Calculated properties

According to binary-encounter-Bethe (BEB) theory on G0W0 levels//ωB97X-D3(BJ), gaseous GaMe(OiPr) (name: isopropoxo(methyl)gallium) (remark: not checked against measurements) has a ⟨σ_ion v⟩ for Maxwellian electrons at kT_e = 2 eV of 5.8e-16 m³/s, a ⟨σ_ion v⟩ for Maxwellian electrons at kT_e = 3 eV of 3.9e-15 m³/s, a ⟨σ_ion v⟩ for Maxwellian electrons at kT_e = 5 eV of 2.4e-14 m³/s and a ⟨σ_ion v⟩ for Maxwellian electrons at kT_e = 10 eV of 1.2e-13 m³/s. At the binary-encounter-Bethe (BEB) theory on G0W0 levels//ωB97X-D3(BJ) level, gaseous styrene (remark: not checked against measurements) shows a ⟨σ_ion v⟩ for Maxwellian electrons at kT_e = 2 eV of 6.8e-16 m³/s, a ⟨σ_ion v⟩ for Maxwellian electrons at kT_e = 3 eV of 4.8e-15 m³/s, a ⟨σ_ion v⟩ for Maxwellian electrons at kT_e = 5 eV of 2.8e-14 m³/s and a ⟨σ_ion v⟩ for Maxwellian electrons at kT_e = 10 eV of 1.4e-13 m³/s. According to binary-encounter-Bethe (BEB) theory on G0W0 levels//ωB97X-D3(BJ), gaseous AlH2Et (name: ethyldihydridoaluminium) (remark: not checked against measurements) has a ⟨σ_ion v⟩ for Maxwellian electrons at kT_e = 2 eV of 2.5e-16 m³/s, a ⟨σ_ion v⟩ for Maxwellian electrons at kT_e = 3 eV of 2.2e-15 m³/s, a ⟨σ_ion v⟩ for Maxwellian electrons at kT_e = 5 eV of 1.5e-14 m³/s and a ⟨σ_ion v⟩ for Maxwellian electrons at kT_e = 10 eV of 7.7e-14 m³/s. At the binary-encounter-Bethe (BEB) theory on G0W0 levels//ωB97X-D3(BJ) level, gaseous TaCl3(NMe2) (name: trichloro(dimethylamido)tantalum) (remark: not checked against measurements) shows a ⟨σ_ion v⟩ for Maxwellian electrons at kT_e = 2 eV of 8.5e-16 m³/s, a ⟨σ_ion v⟩ for Maxwellian electrons at kT_e = 3 eV of 5.8e-15 m³/s, a ⟨σ_ion v⟩ for Maxwellian electrons at kT_e = 5 eV of 3.5e-14 m³/s and a ⟨σ_ion v⟩ for Maxwellian electrons at kT_e = 10 eV of 1.7e-13 m³/s. According to binary-encounter-Bethe (BEB) theory on G0W0 levels//ωB97X-D3(BJ), gaseous AlCl(NiPr2) (name: chloro(diisopropylamido)aluminium) (remark: not checked against measurements) has a ⟨σ_ion v⟩ for Maxwellian electrons at kT_e = 2 eV of 8.4e-16 m³/s, a ⟨σ_ion v⟩ for Maxwellian electrons at kT_e = 3 eV of 6.1e-15 m³/s, a ⟨σ_ion v⟩ for Maxwellian electrons at kT_e = 5 eV of 3.8e-14 m³/s and a ⟨σ_ion v⟩ for Maxwellian electrons at kT_e = 10 eV of 1.9e-13 m³/s. At the binary-encounter-Bethe (BEB) theory on G0W0 levels//ωB97X-D3(BJ) level, gaseous Mg(NH2)2 (name: diamidomagnesium) (remark: not checked against measurements) shows a ⟨σ_ion v⟩ for Maxwellian electrons at kT_e = 2 eV of 5e-16 m³/s, a ⟨σ_ion v⟩ for Maxwellian electrons at kT_e = 3 eV of 3.2e-15 m³/s, a ⟨σ_ion v⟩ for Maxwellian electrons at kT_e = 5 eV of 1.7e-14 m³/s and a ⟨σ_ion v⟩ for Maxwellian electrons at kT_e = 10 eV of 7.3e-14 m³/s. At the binary-encounter-Bethe (BEB) theory on G0W0 levels//ωB97X-D3(BJ) level, gaseous SiH3(StBu) (name: (tert-butanethiolato)silane) (remark: not checked against measurements) shows a ⟨σ_ion v⟩ for Maxwellian electrons at kT_e = 2 eV of 5.3e-16 m³/s, a ⟨σ_ion v⟩ for Maxwellian electrons at kT_e = 3 eV of 4.3e-15 m³/s, a ⟨σ_ion v⟩ for Maxwellian electrons at kT_e = 5 eV of 2.8e-14 m³/s and a ⟨σ_ion v⟩ for Maxwellian electrons at kT_e = 10 eV of 1.5e-13 m³/s. According to binary-encounter-Bethe (BEB) theory on G0W0 levels//ωB97X-D3(BJ), gaseous Rh(Me-amd)2 (name: bis(N,N'-dimethylacetamidinato)rhodium) (remark: not checked against measurements) has a ⟨σ_ion v⟩ for Maxwellian electrons at kT_e = 2 eV of 3e-15 m³/s, a ⟨σ_ion v⟩ for Maxwellian electrons at kT_e = 3 eV of 1.6e-14 m³/s, a ⟨σ_ion v⟩ for Maxwellian electrons at kT_e = 5 eV of 7.5e-14 m³/s and a ⟨σ_ion v⟩ for Maxwellian electrons at kT_e = 10 eV of 3.2e-13 m³/s. At the binary-encounter-Bethe (BEB) theory on G0W0 levels//ωB97X-D3(BJ) level, gaseous PH2(iPr) (name: isopropylphosphine) (remark: not checked against measurements) shows a ⟨σ_ion v⟩ for Maxwellian electrons at kT_e = 2 eV of 3.4e-16 m³/s, a ⟨σ_ion v⟩ for Maxwellian electrons at kT_e = 3 eV of 2.8e-15 m³/s, a ⟨σ_ion v⟩ for Maxwellian electrons at kT_e = 5 eV of 1.9e-14 m³/s and a ⟨σ_ion v⟩ for Maxwellian electrons at kT_e = 10 eV of 9.7e-14 m³/s. At the binary-encounter-Bethe (BEB) theory on G0W0 levels//ωB97X-D3(BJ) level, gaseous Hf(OEt) (name: ethoxohafnium) (remark: not checked against measurements) shows a ⟨σ_ion v⟩ for Maxwellian electrons at kT_e = 2 eV of 3e-15 m³/s, a ⟨σ_ion v⟩ for Maxwellian electrons at kT_e = 3 eV of 1.2e-14 m³/s, a ⟨σ_ion v⟩ for Maxwellian electrons at kT_e = 5 eV of 4.4e-14 m³/s and a ⟨σ_ion v⟩ for Maxwellian electrons at kT_e = 10 eV of 1.5e-13 m³/s. At the binary-encounter-Bethe (BEB) theory on G0W0 levels//ωB97X-D3(BJ) level, gaseous PtCl2(CO) (name: carbonyldichloroplatinum) (remark: not checked against measurements) shows a ⟨σ_ion v⟩ for Maxwellian electrons at kT_e = 2 eV of 3.6e-16 m³/s, a ⟨σ_ion v⟩ for Maxwellian electrons at kT_e = 3 eV of 3.1e-15 m³/s, a ⟨σ_ion v⟩ for Maxwellian electrons at kT_e = 5 eV of 2.1e-14 m³/s and a ⟨σ_ion v⟩ for Maxwellian electrons at kT_e = 10 eV of 1.1e-13 m³/s. According to binary-encounter-Bethe (BEB) theory on G0W0 levels//ωB97X-D3(BJ), gaseous MoH5 (name: molybdenum pentahydride) (remark: not checked against measurements) has a ⟨σ_ion v⟩ for Maxwellian electrons at kT_e = 2 eV of 2.9e-16 m³/s, a ⟨σ_ion v⟩ for Maxwellian electrons at kT_e = 3 eV of 2.4e-15 m³/s, a ⟨σ_ion v⟩ for Maxwellian electrons at kT_e = 5 eV of 1.5e-14 m³/s and a ⟨σ_ion v⟩ for Maxwellian electrons at kT_e = 10 eV of 6.9e-14 m³/s. According to binary-encounter-Bethe (BEB) theory on G0W0 levels//ωB97X-D3(BJ), gaseous Al(vinyl)Cl2 (name: dichloro(vinyl)aluminium) (remark: not checked against measurements) has a ⟨σ_ion v⟩ for Maxwellian electrons at kT_e = 2 eV of 2.7e-16 m³/s, a ⟨σ_ion v⟩ for Maxwellian electrons at kT_e = 3 eV of 2.6e-15 m³/s, a ⟨σ_ion v⟩ for Maxwellian electrons at kT_e = 5 eV of 1.9e-14 m³/s and a ⟨σ_ion v⟩ for Maxwellian electrons at kT_e = 10 eV of 1e-13 m³/s. At the binary-encounter-Bethe (BEB) theory on Hartree-Fock orbitals with an ωB97M-V threshold level, gaseous NbF4(NHtBu) (name: (tert-butylamido)tetrafluoroniobium) (remark: not checked against measurements) shows a ⟨σ_ion v⟩ for Maxwellian electrons at kT_e = 2 eV of 1.5e-16 m³/s, a ⟨σ_ion v⟩ for Maxwellian electrons at kT_e = 3 eV of 1.5e-15 m³/s, a ⟨σ_ion v⟩ for Maxwellian electrons at kT_e = 5 eV of 1.3e-14 m³/s and a ⟨σ_ion v⟩ for Maxwellian electrons at kT_e = 10 eV of 9.1e-14 m³/s. According to binary-encounter-Bethe (BEB) theory on G0W0 levels//ωB97X-D3(BJ), gaseous PtOBr (name: bromooxoplatinum) (remark: not checked against measurements; a ground state's spin is unsure; spin-contaminated) has a ⟨σ_ion v⟩ for Maxwellian electrons at kT_e = 2 eV of 2.7e-16 m³/s, a ⟨σ_ion v⟩ for Maxwellian electrons at kT_e = 3 eV of 2.4e-15 m³/s, a ⟨σ_ion v⟩ for Maxwellian electrons at kT_e = 5 eV of 1.6e-14 m³/s and a ⟨σ_ion v⟩ for Maxwellian electrons at kT_e = 10 eV of 8.1e-14 m³/s. According to binary-encounter-Bethe (BEB) theory on Hartree-Fock orbitals with an ωB97M-V threshold, gaseous WF (name: tungsten monofluoride) (remark: not checked against measurements; its ionization threshold is unsure) has a ⟨σ_ion v⟩ for Maxwellian electrons at kT_e = 2 eV of 5.6e-16 m³/s. According to binary-encounter-Bethe (BEB) theory on G0W0 levels//ωB97X-D3(BJ), gaseous RuCpEt(CO)2 (name: dicarbonyl(cyclopentadienyl)(ethyl)ruthenium) (remark: not checked against measurements) has a ⟨σ_ion v⟩ for Maxwellian electrons at kT_e = 2 eV of 1.1e-15 m³/s, a ⟨σ_ion v⟩ for Maxwellian electrons at kT_e = 3 eV of 7.7e-15 m³/s, a ⟨σ_ion v⟩ for Maxwellian electrons at kT_e = 5 eV of 4.4e-14 m³/s and a ⟨σ_ion v⟩ for Maxwellian electrons at kT_e = 10 eV of 2.1e-13 m³/s. According to binary-encounter-Bethe (BEB) theory on Hartree-Fock orbitals with an ωB97M-V threshold, gaseous Sb(SMe)3 (name: tris(methanethiolato)antimony) (remark: not checked against measurements) has a ⟨σ_ion v⟩ for Maxwellian electrons at kT_e = 2 eV of 1.1e-15 m³/s, a ⟨σ_ion v⟩ for Maxwellian electrons at kT_e = 3 eV of 7.6e-15 m³/s, a ⟨σ_ion v⟩ for Maxwellian electrons at kT_e = 5 eV of 4.3e-14 m³/s and a ⟨σ_ion v⟩ for Maxwellian electrons at kT_e = 10 eV of 1.9e-13 m³/s. At the binary-encounter-Bethe (BEB) theory on G0W0 levels//ωB97X-D3(BJ) level, gaseous TeOBr (name: bromooxotellurium) (remark: not checked against measurements) shows a ⟨σ_ion v⟩ for Maxwellian electrons at kT_e = 2 eV of 3.5e-16 m³/s, a ⟨σ_ion v⟩ for Maxwellian electrons at kT_e = 3 eV of 2.8e-15 m³/s, a ⟨σ_ion v⟩ for Maxwellian electrons at kT_e = 5 eV of 1.7e-14 m³/s and a ⟨σ_ion v⟩ for Maxwellian electrons at kT_e = 10 eV of 8.1e-14 m³/s. At the binary-encounter-Bethe (BEB) theory on G0W0 levels//ωB97X-D3(BJ) level, gaseous GeCl3(NEtMe) (name: trichloro(ethylmethylamino)germane) (remark: not checked against measurements) shows a ⟨σ_ion v⟩ for Maxwellian electrons at kT_e = 2 eV of 4.3e-16 m³/s, a ⟨σ_ion v⟩ for Maxwellian electrons at kT_e = 3 eV of 4.1e-15 m³/s, a ⟨σ_ion v⟩ for Maxwellian electrons at kT_e = 5 eV of 2.9e-14 m³/s and a ⟨σ_ion v⟩ for Maxwellian electrons at kT_e = 10 eV of 1.6e-13 m³/s. According to binary-encounter-Bethe (BEB) theory on G0W0 levels//ωB97X-D3(BJ), gaseous GaCl2(SMe) (name: dichloro(methanethiolato)gallium) (remark: not checked against measurements) has a ⟨σ_ion v⟩ for Maxwellian electrons at kT_e = 2 eV of 3.6e-16 m³/s, a ⟨σ_ion v⟩ for Maxwellian electrons at kT_e = 3 eV of 3.3e-15 m³/s, a ⟨σ_ion v⟩ for Maxwellian electrons at kT_e = 5 eV of 2.2e-14 m³/s and a ⟨σ_ion v⟩ for Maxwellian electrons at kT_e = 10 eV of 1.2e-13 m³/s. At the binary-encounter-Bethe (BEB) theory on G0W0 levels//ωB97X-D3(BJ) level, gaseous AlMe2Br (name: bromodimethylaluminium) (remark: not checked against measurements) shows a ⟨σ_ion v⟩ for Maxwellian electrons at kT_e = 2 eV of 3.7e-16 m³/s, a ⟨σ_ion v⟩ for Maxwellian electrons at kT_e = 3 eV of 3.2e-15 m³/s, a ⟨σ_ion v⟩ for Maxwellian electrons at kT_e = 5 eV of 2.1e-14 m³/s and a ⟨σ_ion v⟩ for Maxwellian electrons at kT_e = 10 eV of 1.1e-13 m³/s. According to binary-encounter-Bethe (BEB) theory on Hartree-Fock orbitals with an ωB97M-V threshold, gaseous Ni(PH3) (name: (phosphine)nickel) (remark: not checked against measurements; its ionization threshold is unsure) has a ⟨σ_ion v⟩ for Maxwellian electrons at kT_e = 2 eV of 1.1e-15 m³/s, a ⟨σ_ion v⟩ for Maxwellian electrons at kT_e = 3 eV of 5e-15 m³/s, a ⟨σ_ion v⟩ for Maxwellian electrons at kT_e = 5 eV of 2.1e-14 m³/s and a ⟨σ_ion v⟩ for Maxwellian electrons at kT_e = 10 eV of 8e-14 m³/s. At the binary-encounter-Bethe (BEB) theory on G0W0 levels//ωB97X-D3(BJ) level, gaseous Cu(acac)2 (name: bis(acetylacetonato)copper) (remark: not checked against measurements) shows a ⟨σ_ion v⟩ for Maxwellian electrons at kT_e = 2 eV of 9.1e-16 m³/s, a ⟨σ_ion v⟩ for Maxwellian electrons at kT_e = 3 eV of 6.7e-15 m³/s, a ⟨σ_ion v⟩ for Maxwellian electrons at kT_e = 5 eV of 4.2e-14 m³/s and a ⟨σ_ion v⟩ for Maxwellian electrons at kT_e = 10 eV of 2.2e-13 m³/s.